Calculated properties

1. Ti3Ir2NiGaSi2 (space group Amm2): DFT (LDA) volume 13.6 Å³ per atom
2. BaMgGaSn2 (space group No. 119): DFT-r2SCAN volume 28.6 Å³ per atom
3. HgZn2S3 (space group Fdd2): DFT-PBEsol volume 21.1 Å³ per atom
4. Zn7S3Se4 (space group No. 44): DFT-r2SCAN volume 21.3 Å³ per atom